DFT results

Within PET-OMat-S+D3(BJ) (machine-learned potential), a neutral missing Ba atom (v(Ba)) in double perovskite Ba2MgUO6 (40-atom cell, from the pure elements) is found to have a formation energy of 8.47 eV.
Within BEEF-vdW, a neutral Cu-on-Te antisite defect (Cu(Te)) (next to 3 Ag, 2 Sn and 1 Te) in monoclinic AgCuSnTe3 (space group P2_1/m) (24-atom cell, from the pure elements) (remark: doubtful: it includes the strain energy of another functional's geometry) is found to have a formation energy of 0.62 eV.
Within r²SCAN+SOC, a neutral missing Ta atom (v(Ta)) (site 3 of 3) in cubic Ta7Nb9 (space group Pm-3m) (32-atom cell, Nb-rich) (remark: doubtful: it includes the strain energy of another functional's geometry) is found to have a formation energy of 2.39 eV.
Within PET-OMAD-S (machine-learned potential), a neutral Te-on-Se antisite defect (Te(Se)) in hexagonal Y2TeSe (space group P6_3/mmc) (32-atom cell, from the pure elements) is found to have a formation energy of 1.14 eV.
Within r²SCAN, a neutral Si vacancy (site 3 of 5) in SnSi3 (space group P-4m2) (24-atom cell, Sn-rich) is found to have a formation energy of 2.61 eV.
Within mBEEF, a neutral As-on-Sb antisite defect (As(Sb)) in trigonal K2Hg2AsSb (space group P3m1) (24-atom cell, from the pure elements) (remark: doubtful: it includes the strain energy of another functional's geometry) is found to have a formation energy of -0.11 eV.
A neutral missing Ga atom (v(Ga)) (site 3 of 6) in orthorhombic Ga6P3As2Sb (space group Pmm2) (24-atom cell, from the pure elements) was studied in PBEsol (remark: doubtful), where its formation energy equals 3.79 eV.
A neutral W-on-Mo antisite in TaW3MoN5 (space group P3m1) (40-atom cell, from the pure elements) was studied in r²SCAN+D3(BJ)-ATM (remark: doubtful: the cells may differ in a second way, such as a distortion that only some of them made, so their differences needn't come from the stated change), where its formation energy equals 0.53 eV.
Within LDA, a neutral missing Se atom (v(Se)) (next to 1 Hg and 3 Zn) in triclinic CdHgZn2Se4 (space group P1) (32-atom cell, from the pure elements) (remark: doubtful: it includes the strain energy of another functional's geometry) is found to have a formation energy of 2.44 eV.
Within r²SCAN+D3(BJ), a neutral missing Se atom (v(Se)) (site 1 of 6) in trigonal Ga3AlTeSe3 (space group P3m1) (64-atom cell, from the pure elements) (remark: doubtful: the cell, or its vacuum, may be too small for this result) is found to have a formation energy of 2.83 eV.
A neutral Fe vacancy in LuFe4Al8 (space group I4/mmm) (26-atom cell, from the pure elements) was studied in PBEsol, where its formation energy equals 1.99 eV.
Within PBEsol, a neutral missing Ge atom (v(Ge)) in hexagonal Fe6BGe2 (space group P-62m) (27-atom cell, from the pure elements) is found to have a formation energy of 2.35 eV.
Within PET-OMAD-S (machine-learned potential), a neutral missing Al atom (v(Al)) in cubic La5Ru3Al2 (space group I2_13) (40-atom cell, from the pure elements) is found to have a formation energy of 1.91 eV.
Within r²SCAN, a neutral Hf-on-Zn antisite defect (Hf(Zn)) (site 3 of 4) in monoclinic HfZr2NbZn8 (space group Cm) (36-atom cell, from the pure elements) is found to have a formation energy of 0.86 eV.
A neutral missing Ti atom (v(Ti)) (site 1 of 2) in tetragonal ZrTi4Fe5 (space group P4/mmm) (40-atom cell, from the pure elements) was studied in PBEsol, where its formation energy equals 4.32 eV.
Within PBEsol, a neutral missing Te atom (v(Te)) (site 1 of 4) in rhombohedral CdZn3Te4 (space group R3m) (32-atom cell, from the pure elements) is found to have a formation energy of 2.82 eV.
Within r²SCAN+D4, a neutral missing Ag atom (v(Ag)) (15-fold site) in orthorhombic Ag4Zn3 (space group Cmmm) (28-atom cell, Zn-rich) is found to have a formation energy of 0.92 eV.
Within LDA, neutral interstitial Zn (Zn(i)) in tetragonal Ca2Zn3Ga4Al (space group P-4m2) (30-atom cell, from the pure elements) (remark: doubtful: it includes the strain energy of another functional's geometry) is found to have a formation energy of 1.35 eV.
A neutral missing Cr atom (v(Cr)) in rhombohedral TiCrC (space group R3m) (36-atom cell, from the pure elements) was studied in MACE-MPA-0 (machine-learned potential), where its formation energy equals 1.70 eV.
Within HSE06, a neutral La interstitial in LaRhGa5 (space group P4/mmm) (28-atom cell, from the pure elements) (remark: doubtful: it includes the strain energy of another functional's geometry) is found to have a formation energy of -1.50 eV.
A neutral missing C atom (v(C)) (site 1 of 3) in monoclinic Zr7C3N4 (space group Cm) (42-atom cell, from the pure elements) was studied in SOGGA (remark: doubtful: it includes the strain energy of another functional's geometry), where its formation energy equals 1.28 eV.
A neutral missing S atom (v(S)) in rhombohedral Sc8CN3S3 (space group R-3m) (30-atom cell, from the pure elements) was studied in r²SCAN+D3(BJ) (remark: doubtful: it includes the strain energy of another functional's geometry), where its formation energy equals 4.75 eV.
Within r²SCAN+SOC, neutral interstitial Zr (Zr(i)) in orthorhombic TlCuZrSe3 (space group Cmcm) (36-atom cell, from the pure elements) (remark: doubtful: it includes the strain energy of another functional's geometry) is found to have a formation energy of 0.97 eV.
Within HSE06, a neutral missing B atom (v(B)) in orthorhombic MgB2C2 (space group Pnnm) (60-atom cell, from the pure elements) is found to have a formation energy of 5.32 eV.
Within SevenNet-l3i5 (machine-learned potential), a neutral missing O atom (v(O)) (next to 1 Al and 1 Hf) in trigonal Sr3HfAl2O9 (space group P-3m1) (45-atom cell, from the pure elements) is found to have a formation energy of 0.06 eV.
A neutral Sn-on-Se antisite defect (Sn(Se)) (next to 6 Sn) in rhombohedral CdSn3Se4 (space group R-3m) (32-atom cell, from the pure elements) was studied in HSE06 (remark: doubtful: it includes the strain energy of another functional's geometry), where its formation energy equals 2.18 eV.
Within LDA, a neutral lattice vacancy (v(Cd)) in hcp cadmium (space group P6_3/mmc) (36-atom cell, from the pure elements) (remark: doubtful: it includes the strain energy of another functional's geometry) is found to have a formation energy of 0.60 eV. Experimentally, Cd (hcp, P63/mmc) has a vacancy formation energy of 0.42 eV (positron annihilation).
A neutral missing O atom (v(O)) in orthorhombic RaPdO2 (space group Cmcm) (32-atom cell, from the pure elements) was studied in HSE06 (remark: doubtful: it includes the strain energy of another functional's geometry), where its formation energy equals 2.75 eV.
Within r²SCAN+rVV10, a neutral missing O atom (v(O)) (site 6 of 6) in rhombohedral ScZn3AlO6 (space group R3m) (33-atom cell, from the pure elements) is found to have a formation energy of 6.01 eV.
A neutral S-on-Ge antisite defect (S(Ge)) (site 4 of 8) in monoclinic Ge8SSe3Te4 (space group Pm) (32-atom cell, from the pure elements) was studied in rVV10, where its formation energy equals 0.93 eV.
The neutral C interstitial (C(i)) in hexagonal Ba2PtCuSb2 (space group P-6m2) (24-atom cell, from the pure elements) was studied in LDA (remark: doubtful: it includes the strain energy of another functional's geometry), where its formation energy equals 3.04 eV.
A neutral Cd vacancy (site 1 of 2) in Cd4SnS5 (space group I4/mmm) (50-atom cell, from the pure elements) was studied in PET-OMat-S (machine-learned potential), where its formation energy equals 0.63 eV.